{"compound": "ordered SrAu2In0.5Ga1.5", "space_group": "P-4m2", "method": "DFT (r2SCAN)", "ρλ figure of merit along the worst transport axis [×10⁻¹⁶ Ω m²]": 33.6}
{"compound": "EuMn2P2", "space_group": "P-3m1", "method": "DFT (r2SCAN)", "ρλ figure of merit along the worst transport axis [×10⁻¹⁶ Ω m²]": 579}
{"compound": "CaCu2Si2", "space_group": "I4/mmm", "method": "DFT (r2SCAN)", "ρλ figure of merit along the worst transport axis [×10⁻¹⁶ Ω m²]": 13.9}
{"compound": "Ti4VNi3", "space_group": "P4/mmm", "method": "DFT (r2SCAN)", "ρλ figure of merit along the worst transport axis [×10⁻¹⁶ Ω m²]": 13.2}
{"compound": "CaScMgPt2", "space_group": "I-4m2", "method": "DFT (r2SCAN)", "ρλ figure of merit along the worst transport axis [×10⁻¹⁶ Ω m²]": 24.2}
{"compound": "Y3Mg3PdSi2", "space_group": "P-62m", "method": "DFT (r2SCAN)", "ρλ figure of merit along the worst transport axis [×10⁻¹⁶ Ω m²]": 60.0}
{"compound": "Y2ScB6", "space_group": "Pbam", "method": "DFT (r2SCAN)", "ρλ figure of merit along the worst transport axis [×10⁻¹⁶ Ω m²]": 32.3}
{"compound": "YbPdGa", "space_group": "Pnma", "method": "DFT (r2SCAN)", "ρλ figure of merit along the worst transport axis [×10⁻¹⁶ Ω m²]": 25.2}
{"compound": "YNiZn2", "space_group": "Cmcm", "method": "DFT (r2SCAN)", "ρλ figure of merit along the worst transport axis [×10⁻¹⁶ Ω m²]": 21.0}
{"compound": "WNi4Pt4", "space_group": "I4/mmm", "method": "DFT (r2SCAN)", "ρλ figure of merit along the worst transport axis [×10⁻¹⁶ Ω m²]": 11.5, "current spin polarization [%]": 12}
{"compound": "Hf5TaSi4", "space_group": "P4/m", "method": "DFT (r2SCAN)", "ρλ figure of merit along the worst transport axis [×10⁻¹⁶ Ω m²]": 16.0}
{"compound": "Sc6SbAs2S3", "space_group": "C2/m", "method": "DFT (r2SCAN)", "ρλ figure of merit along the worst transport axis [×10⁻¹⁶ Ω m²]": 26.0}